Simulation summary

- La2MnRh4Ge3 in P-4m2, tetragonal: DFT-r2SCAN states at the Fermi level 0.57 per eV per atom